When Cu3GeO4 (I-42m) is calculated with r²SCAN+U, the wavelength of the dip in reflectivity is 630 nm and the reflectance at the local minimum of the reflection spectrum is 8 %.
When PtRu3Y2Si4 (P-4m2) is calculated with r2SCAN meta-GGA, the wavelength of the dip in reflectivity is 580 nm and the reflectance at the local minimum of the reflection spectrum is 45 %.
We ran r²SCAN+rVV10 on CuCa (P6_3/mmc) and found that its wavelength of the dip in reflectivity is 410 nm and its reflectance at the local minimum of the reflection spectrum is 39 %.
We ran r2SCAN meta-GGA on Fe3Co (Imma) and found that its wavelength of the dip in reflectivity is 420 nm and its reflectance at the local minimum of the reflection spectrum is 50 %.